First-principles data

With TM, we obtain for Au2Ho (space group I4/mmm) a net spin moment of 1.27 μB per atom. Calculations on Zn at the Au position (Zn_Au) (next to 9 Au and 1 In) in Au5In (space group P4/mmm) (1 in every 20 substituted) with r2SCAN meta-GGA yield an a of 3.582 Å, a cell parameter along the c axis of 8.570 Å, a mean distance between the dopant and its 10 nearest neighbours of 2.828 Å and a volume change per atom of -0.706 %. With HSE06 hybrid DFT, we obtain for a neutral Si vacancy (V_Si) (site 2 of 2) in C4MoSi3 (space group Pmm2) (pure-element reservoirs, 32-atom supercell) (remark: doubtful: it includes the strain energy of another functional's geometry) a formation energy E_f of 6.11 eV. With GGA-PBEsol, we obtain for a neutral In vacancy (V_In) in FeInMn2N (space group P4/mmm) (30-atom host supercell) (remark: doubtful: it relaxed to a cell whose proportions differ from the given one's by over 8%) a DOS near EF (about ±0.4 eV) of 0.961 states/eV per atom, a spin polarization around the Fermi energy of -10.63 %, a net spin magnetic moment per cell of 20.6 μ_B and a largest local magnetic moment (spin contribution) of 1.539 μ_B.